MgZn5Se3Te3 [P3m1] by r2SCAN+rVV10 → calculated direct gap Eg,dir 1.159 eV
magnesium monosulfide [P3m1], +2% biaxial strain in the (0001) plane, other dimensions held by HSE06@PBE → calculated direct gap Eg,dir 4.075 eV
ordered Hf₀.₂₅Zr₀.₇₅S₂ [P4̄m2] by WC → calculated direct gap Eg,dir 0.798 eV
cadmium(II) sulfide [F4̄3m], on the lattice of CdSe by PBE+D3(BJ) → calculated direct gap Eg,dir 0.824 eV [measured: unstrained CdS (cubic, F-43m): band gap 2.5 eV (direct)]